DFT results

We ran rev-vdW-DF2 on the step in which adsorbed NbBr$_{5}$ and adsorbed SiCl$_{3}$ react to give adsorbed NbBr$_{4}$ and adsorbed SiBrCl$_{3}$ on Si-terminated NbSi$_{2}$(10-12) (remark: further bonds break past the saddle) and found that its Nb-Br separation at the saddle point for the dissociating bond is 3.30 Å, its length of the forming Br-Si bond in the transition state is 2.74 Å, its ν‡ (magnitude of the imaginary frequency, fixed slab) is 123 cm^-1, its Bader charge on the adsorbate in the transition state (net) is -1.31 e and its E$_{ZPE}$(TS) − E$_{ZPE}$(IS) is 0.00 eV.